{"formula": "rocksalt cadmium(II) sulfide", "sg": "Fm-3m, cubic", "xc": "DFT-HSE06", "calculated smallest direct gap [eV]": 2.824, "observed": "CdS (wurtzite, P63mc): band gap = 2.41 eV (300 K)"}
{"formula": "rock-salt SrS", "sg": "Fm-3m", "case": "+4.5% shear strain between [001] and [110]", "xc": "DFT-PBEsol", "calculated smallest direct gap [eV]": 2.680, "observed": "unstrained SrS (NaCl type, Fm-3m): smallest direct gap = 4.83 eV (single crystal, 2 K, direct gap at X point)"}